Simulation summary

1. tetragonal MgZn₂O₃ (#119), biaxial ε∥ = -1%, (110) plane: GGA-PBEsol energy relative to the unstrained cell 0.820 meV/atom, mean in-plane stress, positive in tension -1.037 GPa
2. cubic Rb₃TaTe₄ (#217): PET-OMat-S (machine-learned potential) elastic constant C11 22.33 GPa, elastic constant C12 3.07 GPa, elastic constant C44 -2.49 GPa